Simulation summary

crystal & space group & case & method & remark & result \\
\hline
WTa2VC3 & R3m & - & r²SCAN+D3(BJ) & - & energy of formation -0.50 eV/atom \\
trigonal tantalum cobalt antimonide (TaCo$_2$Sb$_2$) & No. 164 & - & DFT-r2SCAN & - & volume 21.1 Å³/atom \\
ZrAg5 & Cmmm & - & vdW-DF3-opt2 & - & calculated band gap 0.00 eV \\
trigonal magnesium lanthanum cobalt phosphide (MgLaCo$_2$P$_2$) & No. 164 & - & DFT-r2SCAN & - & elastic constant C33 224.0 GPa; elastic constant C44 77.95 GPa; Poisson's ratio (Hill average) 0.255; longitudinal speed of sound in a polycrystal 6.059 km/s; transverse speed of sound in a polycrystal 3.477 km/s; elastic Debye temperature 459.8 K \\
rhombohedral intermetallic Ta$_2$W$_3$ & No. 166 & - & r²SCAN+SOC & - & calculated band gap 0.00 eV \\
AgIn3As2S2 & P-4m2 & at 3 GPa & MN15 & - & calculated band gap 2.15 eV \\
L12 FePd3 & Pm-3m & at 2.5 GPa & MACE-MPA-0 (machine-learned potential) & without LO-TO splitting & top optical phonon 214 cm-1 \\
cubic intermetallic NbNi$_5$ & No. 216 & at 4 GPa & PET-OMat-S (machine-learned potential) & - & volume 11.7 Å³/atom \\